First-principles data

With RPBE ΔSCF on r2SCAN+rVV10 geometries, we obtain for a surface Ta atom (bonded to H and 10 Ta, and to C and Ga of the adsorbate; 0.3 Å above the adsorbate-free surface's top heavy atom) beside the adsorbed product of the step GaMe3 → GaMe2* + Me* on clean Ta(110) surface (surface coverage 0.81 nm⁻²) (remark: its lab check passed, but had no case like this; the product may have lower forms) a BE(Ta 4f7/2) relative to the Fermi edge with single-line experimental calibration of 22.25 eV and a Ta 4f7/2 binding energy shift relative to the substrate peak of 0.68 eV.